Computed values

- BaPt4Ge12 in Im-3, No. 204: r2SCAN 1D u_rms(Ba) at 0 K 0.038 Å, 1D u_rms(Pt) at 0 K 0.031 Å, 1D u_rms(Ge) at 0 K 0.043 Å
- Sr3AgBiO6 in R-3c: r2SCAN 1D u_rms(Ag) at 0 K 0.051 Å, 1D u_rms(Sr) at 0 K 0.041 Å, 1D u_rms(Bi) at 0 K 0.027 Å, 1D u_rms(O) at 0 K 0.063 Å
- nickel nitride (Ni3N) in P6322, No. 182: r2SCAN 1D u_rms(Ni) at 0 K 0.041 Å, 1D u_rms(N) at 0 K 0.051 Å
- Mg2GeO4 in Pnma: r2SCAN 1D u_rms(Mg) at 0 K 0.050 Å, 1D u_rms(Ge) at 0 K 0.035 Å, 1D u_rms(O) at 0 K 0.053 Å
- BaSc2(P2O7)2 in P-1, No. 2: r2SCAN 1D u_rms(Ba) at 0 K 0.044 Å, 1D u_rms(Sc) at 0 K 0.041 Å, 1D u_rms(P) at 0 K 0.041 Å, 1D u_rms(O) at 0 K 0.059 Å
- SrWF5 in C2/c, No. 15: r²SCAN+U 1D u_rms(Sr) at 0 K 0.041 Å, 1D u_rms(W) at 0 K 0.031 Å, 1D u_rms(F) at 0 K 0.076 Å
- BaCa2Ti2H14 in I4/mmm, No. 139: r2SCAN 1D u_rms(Ba) at 0 K 0.039 Å, 1D u_rms(Ca) at 0 K 0.050 Å, 1D u_rms(Ti) at 0 K 0.041 Å, 1D u_rms(H) at 0 K 0.135 Å
- HoScS3 in Pnma: r2SCAN 1D u_rms(Ho) at 0 K 0.038 Å, 1D u_rms(Sc) at 0 K 0.046 Å, 1D u_rms(S) at 0 K 0.052 Å
- AgZn2F5 in Cmcm, No. 63: r2SCAN 1D u_rms(Ag) at 0 K 0.051 Å, 1D u_rms(Zn) at 0 K 0.044 Å, 1D u_rms(F) at 0 K 0.067 Å
- AgTe3 in Im-3m: r²SCAN+rVV10 1D u_rms(Ag) at 0 K 0.053 Å, 1D u_rms(Te) at 0 K 0.042 Å
- Hg3BeTe4 in I-42m, No. 121: r²SCAN+rVV10 1D u_rms(Hg) at 0 K 0.047 Å, 1D u_rms(Be) at 0 K 0.074 Å, 1D u_rms(Te) at 0 K 0.041 Å
- Ba4FeRuO8 in Cmmm, No. 65: r²SCAN+U 1D u_rms(Ba) at 0 K 0.035 Å, 1D u_rms(Fe) at 0 K 0.041 Å, 1D u_rms(Ru) at 0 K 0.030 Å, 1D u_rms(O) at 0 K 0.060 Å
- CdZnTe2 in P-4m2: r²SCAN+rVV10 1D u_rms(Cd) at 0 K 0.047 Å, 1D u_rms(Zn) at 0 K 0.052 Å, 1D u_rms(Te) at 0 K 0.041 Å
- potassium lead copper nitrite (K2PbCu(NO2)6) in Fmmm, No. 69: r2SCAN 1D u_rms(K) at 0 K 0.082 Å, 1D u_rms(Pb) at 0 K 0.037 Å, 1D u_rms(Cu) at 0 K 0.047 Å, 1D u_rms(N) at 0 K 0.067 Å, 1D u_rms(O) at 0 K 0.080 Å
- NiAu2GaO6 in C2/c, No. 15: r²SCAN+U 1D u_rms(Ni) at 0 K 0.036 Å, 1D u_rms(Au) at 0 K 0.027 Å, 1D u_rms(Ga) at 0 K 0.038 Å, 1D u_rms(O) at 0 K 0.053 Å
- Sc4N2S3 in C2/m, No. 12: r2SCAN 1D u_rms(Sc) at 0 K 0.043 Å, 1D u_rms(N) at 0 K 0.054 Å, 1D u_rms(S) at 0 K 0.050 Å
- scandium(III) oxide (Sc2O3) in R-3c, No. 167: r2SCAN 1D u_rms(Sc) at 0 K 0.040 Å, 1D u_rms(O) at 0 K 0.054 Å
- orthorhombic YFeO3 in Pnma: r²SCAN+U 1D u_rms(Y) at 0 K 0.036 Å, 1D u_rms(Fe) at 0 K 0.038 Å, 1D u_rms(O) at 0 K 0.055 Å
- magnesium tungsten oxide (MgWO4) in C2/c, No. 15: r²SCAN+rVV10 1D u_rms(Mg) at 0 K 0.053 Å, 1D u_rms(W) at 0 K 0.028 Å, 1D u_rms(O) at 0 K 0.056 Å
- Ca5(PO4)3F in P63/m: r2SCAN 1D u_rms(Ca) at 0 K 0.049 Å, 1D u_rms(P) at 0 K 0.040 Å, 1D u_rms(O) at 0 K 0.061 Å, 1D u_rms(F) at 0 K 0.070 Å
- MgSiO3 in Pbcn: r2SCAN 1D u_rms(Mg) at 0 K 0.050 Å, 1D u_rms(Si) at 0 K 0.040 Å, 1D u_rms(O) at 0 K 0.055 Å
- wulfenite (PbMoO4) in I41/a: r2SCAN 1D u_rms(Pb) at 0 K 0.038 Å, 1D u_rms(Mo) at 0 K 0.038 Å, 1D u_rms(O) at 0 K 0.066 Å
- V3PN in Cmcm, No. 63: r2SCAN 1D u_rms(V) at 0 K 0.040 Å, 1D u_rms(P) at 0 K 0.043 Å, 1D u_rms(N) at 0 K 0.050 Å
- BaSbO2Cl in Cmcm, No. 63: r2SCAN 1D u_rms(Ba) at 0 K 0.038 Å, 1D u_rms(Sb) at 0 K 0.036 Å, 1D u_rms(O) at 0 K 0.060 Å, 1D u_rms(Cl) at 0 K 0.063 Å
- YMgAlS4 in Imma, No. 74: r2SCAN 1D u_rms(Y) at 0 K 0.041 Å, 1D u_rms(Mg) at 0 K 0.062 Å, 1D u_rms(Al) at 0 K 0.051 Å, 1D u_rms(S) at 0 K 0.052 Å
- SbSe in P-3m1: r²SCAN+rVV10 1D u_rms(Sb) at 0 K 0.045 Å, 1D u_rms(Se) at 0 K 0.047 Å
- ytterbium(II) bromide (YbBr2) in Pbcn, No. 60: r²SCAN+rVV10 1D u_rms(Yb) at 0 K 0.041 Å, 1D u_rms(Br) at 0 K 0.054 Å
- BaSr2GaO4F in I4/mcm, No. 140: r2SCAN 1D u_rms(Ba) at 0 K 0.037 Å, 1D u_rms(Sr) at 0 K 0.038 Å, 1D u_rms(Ga) at 0 K 0.036 Å, 1D u_rms(O) at 0 K 0.062 Å, 1D u_rms(F) at 0 K 0.063 Å
- CaV4O9 in P4/n: r²SCAN+U 1D u_rms(Ca) at 0 K 0.048 Å, 1D u_rms(V) at 0 K 0.038 Å, 1D u_rms(O) at 0 K 0.059 Å
- K3Ca2UO6 in C2/m, No. 12: r²SCAN+U 1D u_rms(K) at 0 K 0.057 Å, 1D u_rms(Ca) at 0 K 0.046 Å, 1D u_rms(U) at 0 K 0.026 Å, 1D u_rms(O) at 0 K 0.059 Å
- ZnBeO2 in I-42d, No. 122: r2SCAN 1D u_rms(Zn) at 0 K 0.040 Å, 1D u_rms(Be) at 0 K 0.058 Å, 1D u_rms(O) at 0 K 0.050 Å
- titanium(II) sulfide (TiS) in P-6m2, No. 187: r2SCAN 1D u_rms(Ti) at 0 K 0.038 Å, 1D u_rms(S) at 0 K 0.043 Å